Calculated properties

When CdHgZn2Se4 (P3m1) (+3% biaxial strain in the (0001) plane, other dimensions held) is calculated with DFT-PBEsol, the avg. NN distance rNN is 2.554 angstrom, the d_min(Cd–first shell) is 2.643 angstrom and the distance from cadmium to the furthest atom in its first coordination sphere is 2.663 angstrom. When Ta2O5 (Cm) (+2.25% shear strain between [001] and [010]) is calculated with DFT (LDA), the avg. NN distance rNN is 1.931 angstrom, the d_min(Ta–first shell) is 1.856 angstrom and the distance from tantalum to the furthest atom in its first coordination sphere is 2.277 angstrom. When Sr2HfSnO6 (Fm-3m) (on the lattice of Sr2TiSnO6) is calculated with DFT-PBE, the avg. NN distance rNN is 2.179 angstrom and the mean bond length between the Hf site and its 6 nearest neighbours is 2.016 angstrom. When Mn₂FePtPd₄ (Pmm2, orthorhombic) (in the unit cell of Mn₂FePtNi₄) is calculated with DFT-PBEsol, the avg. NN distance rNN is 2.492 angstrom and the mean bond length between the Pd site and its 12 nearest neighbours is 2.541 angstrom. We ran DFT-PBE on FePb₂TaO₆ (Fm3̄m, cubic) (in the unit cell of ScPb₂TaO₆) and found that its avg. NN distance rNN is 2.203 angstrom and its mean bond length between the Fe site and its 6 nearest neighbours is 2.081 angstrom. We ran DFT-PBE on a sheet of Ta4SeP and found that its avg. NN distance rNN is 2.675 angstrom, its thickness d from the bottommost to the topmost atom is 7.128 angstrom, its a is 3.366 angstrom and its mean bond length between the P site and its 5 nearest neighbours is 2.588 angstrom. We ran DFT-PBEsol on alpha-magnesium (ε_biax = -2.4% in the (112̄0) plane, all other strains zero) and found that its avg. NN distance rNN is 3.097 angstrom, its d_min(Mg–first shell) is 3.097 angstrom and its distance from magnesium to the furthest atom in its first coordination sphere is 3.175 angstrom. When CuBiOTe (P4/nmm, tetragonal) (ε_biax = +2% in the (100) plane, all other strains zero) is calculated with DFT-r2SCAN, the avg. NN distance rNN is 2.510 angstrom, the d_min(Te–first shell) is 2.663 angstrom and the distance from tellurium to the furthest atom in its first coordination sphere is 2.677 angstrom. We ran DFT-PBE on a nanosheet of Bi₂Te₃ (bismuth telluride) (strained -1% along both in-plane axes) and found that its avg. NN distance rNN is 3.114 angstrom, its thickness d from the bottommost to the topmost atom is 7.649 angstrom, its d_min(Bi–first shell) is 3.074 angstrom and its distance from bismuth to the furthest atom in its first coordination sphere is 3.277 angstrom. When Sr₂CuTl₂O₆ (Cmce, orthorhombic) (uniaxially strained by -2.4% along [010], zero transverse strain) is calculated with DFT-PBEsol, the avg. NN distance rNN is 2.095 angstrom, the d_min(Tl–first shell) is 2.032 angstrom and the distance from thallium to the furthest atom in its first coordination sphere is 2.103 angstrom. When CuSiP₂ (I4̄2d, tetragonal) (ε_biax = +2.4% in the (001) plane, all other strains zero) is calculated with DFT-PBE, the avg. NN distance rNN is 2.314 angstrom, the d_min(Si–first shell) is 2.311 angstrom and the distance from silicon to the furthest atom in its first coordination sphere is 2.311 angstrom. When WTi₂VO₈ (C2/m, monoclinic) (ε_biax = +1% in the (010) plane, all other strains zero) is calculated with DFT-PBE, the avg. NN distance rNN is 1.965 angstrom, the d_min(O–first shell) is 1.942 angstrom and the distance from oxygen to the furthest atom in its first coordination sphere is 2.051 angstrom.